DFT results

Compound, System, Functional, Remark, Result
C_O with added H near the a-HfO2/a-InGa3Zn2O8 interface, "d_int = 0.1 Å (in a-HfO2, from interface #1)", HSE06 hybrid DFT, one site in one model; a metastable level; the glass itself may hold the carrier; the passivant doesn't stay bonded at the defect; includes a wider rearrangement of the stack; its depth differs with its charge; this method missed its lab check, +4/+3 trap level above the valence band edge of amorphous InGa3Zn2O8 2.60 eV
an O vacancy with added N near the interface of amorphous Al2O3 on amorphous InGa3Zn2O8, 0.7 Å into the amorphous Al2O3 from interface 1, HISS, one site in one model; a metastable level in HSE06; includes a wider rearrangement of the stack; the same calculation in HSE06 missed its lab check, +2/+1 trap level above the valence band edge of amorphous InGa3Zn2O8 1.67 eV